r²SCAN run on MgCoRuSn (F-43m), Ru-99 Mossbauer data finished: Ru Mössbauer shift δ (w.r.t. Ru metal) = -0.55 mm/s, signed quadrupole coupling constant (QCC) of Ru = -0.02 mm/s, Vzz(Ru) = -0.32 ×10²¹ V/m², ηQ(Ru) = 0.00
r²SCAN run on Ta2NbRu (P4/mmm), Ru-99 Mossbauer data finished: Ru Mössbauer shift δ (w.r.t. Ru metal) = -0.05 mm/s, signed quadrupole coupling constant (QCC) of Ru = -0.59 mm/s, Vzz(Ru) = -7.63 ×10²¹ V/m², ηQ(Ru) = 0.00
r²SCAN run on RuCuAl (Cmmm), 99Ru Mössbauer spectrum finished: Ru Mössbauer shift δ (w.r.t. Ru metal) = -0.41 mm/s, signed quadrupole coupling constant (QCC) of Ru = -0.19 mm/s, Vzz(Ru) = -2.49 ×10²¹ V/m², ηQ(Ru) = 0.49
r²SCAN run on RuIr5Ga6 (Immm), Ru-99 Mossbauer data finished: Ru Mössbauer shift δ (w.r.t. Ru metal) = -0.67 mm/s, signed quadrupole coupling constant (QCC) of Ru = -0.09 mm/s, Vzz(Ru) = -1.21 ×10²¹ V/m², ηQ(Ru) = 0.74
r²SCAN run on LaRuB4 (Pbam), Ru-99 Mossbauer data finished: Ru Mössbauer shift δ (w.r.t. Ru metal) = -0.27 mm/s, signed quadrupole coupling constant (QCC) of Ru = 0.47 mm/s, Vzz(Ru) = 6.07 ×10²¹ V/m², ηQ(Ru) = 0.19
r2SCAN+rVV10 run on Cs2KRuCl6 (Fm-3m), Ru-99 Mossbauer data finished: Ru Mössbauer shift δ (w.r.t. Ru metal) = -0.65 mm/s, signed quadrupole coupling constant (QCC) of Ru = 1.42 mm/s, Vzz(Ru) = 18.4 ×10²¹ V/m²
r²SCAN run on Nb2RuPd6 (C2/m), Ru-99 Mossbauer data finished: Ru Mössbauer shift δ (w.r.t. Ru metal) = -0.11 mm/s, signed quadrupole coupling constant (QCC) of Ru = -0.62 mm/s, Vzz(Ru) = -8.06 ×10²¹ V/m², ηQ(Ru) = 0.13
r²SCAN run on V4FeRu (P4/mmm), Ru-99 Mossbauer data finished: Ru Mössbauer shift δ (w.r.t. Ru metal) = 0.13 mm/s, signed quadrupole coupling constant (QCC) of Ru = -0.19 mm/s, Vzz(Ru) = -2.48 ×10²¹ V/m², ηQ(Ru) = 0.00
r²SCAN run on La3Ni3Ru (C2/m), Ru-99 Mossbauer data finished: Ru Mössbauer shift δ (w.r.t. Ru metal) = 0.20 mm/s, signed quadrupole coupling constant (QCC) of Ru = -0.09 mm/s, Vzz(Ru) = -1.17 ×10²¹ V/m², ηQ(Ru) = 0.43
r²SCAN run on La2RuZn2 (C2/m), 99Ru Mössbauer spectrum finished: Ru Mössbauer shift δ (w.r.t. Ru metal) = -0.03 mm/s, signed quadrupole coupling constant (QCC) of Ru = -0.84 mm/s, Vzz(Ru) = -10.9 ×10²¹ V/m², ηQ(Ru) = 0.19
r²SCAN run on Sr2RuAuN (P4/mmm), Ru-99 Mossbauer data finished: Ru Mössbauer shift δ (w.r.t. Ru metal) = 0.05 mm/s, signed quadrupole coupling constant (QCC) of Ru = -1.67 mm/s, Vzz(Ru) = -21.6 ×10²¹ V/m², ηQ(Ru) = 0.00
r²SCAN run on ZrTi2Ru (P4/mmm), Ru-99 Mossbauer data finished: Ru Mössbauer shift δ (w.r.t. Ru metal) = 0.04 mm/s, signed quadrupole coupling constant (QCC) of Ru = -0.02 mm/s, Vzz(Ru) = -0.197 ×10²¹ V/m², ηQ(Ru) = 0.00
r²SCAN run on ScHfRuCu (P4mm), Ru-99 Mossbauer data finished: Ru Mössbauer shift δ (w.r.t. Ru metal) = -0.01 mm/s, signed quadrupole coupling constant (QCC) of Ru = 0.31 mm/s, Vzz(Ru) = 4.02 ×10²¹ V/m², ηQ(Ru) = 0.00
r²SCAN run on La2Ni3RuSi4 (P-4m2), 99Ru Mössbauer spectrum finished: Ru Mössbauer shift δ (w.r.t. Ru metal) = -0.21 mm/s, signed quadrupole coupling constant (QCC) of Ru = -0.06 mm/s, Vzz(Ru) = -0.77 ×10²¹ V/m², ηQ(Ru) = 0.00
r²SCAN run on CoRu3 (P63/mmc), Ru-99 Mossbauer data finished: Ru Mössbauer shift δ (w.r.t. Ru metal) = 0.05 mm/s
r²SCAN run on Y5RuPd2 (Pbam), Ru-99 Mossbauer data finished: Ru Mössbauer shift δ (w.r.t. Ru metal) = 0.42 mm/s, signed quadrupole coupling constant (QCC) of Ru = -0.89 mm/s, Vzz(Ru) = -11.5 ×10²¹ V/m², ηQ(Ru) = 0.02